Simulation summary

Calculations on BaSrNiCu (No. 160) with r2SCAN+rVV10 yield a quadrupole coupling size (Sr) of 12.2 MHz, a highest NQR line (Sr) of 2.04 MHz, a field gradient Vzz (Ni) of 3.51 ×10²¹ V/m², a field gradient's asymmetry (Ni) of 0.00, a quadrupole coupling size (Ni) of 13.7 MHz and a highest NQR line (Ni) of 6.87 MHz. Calculations on MgZr2In3 (No. 65) with r2SCAN yield a quadrupole coupling size (Zr) of 16.2 MHz and a highest NQR line (Zr) of 4.80 MHz.